Computed values

crystal; system; functional; remark; minimum bond distance r_min(Hf–O) [Å]; longest Hf-O bond distance [Å]; Hf–Co bond length to the adsorbate [Å]
bare (001) surface of monoclinic HfO2; "surface Hf atom (bonded to 6 O, and to Co of the adsorbate; 1.1 Å below the adsorbate-free surface's top heavy atom) beside intact adsorbed CoCp(CO)2, coverage = 0.95/nm2"; r2SCAN+rVV10; "the surface is metastable, as it has a lower form; a bond of the surface opens"; 1.97; 2.39; 2.91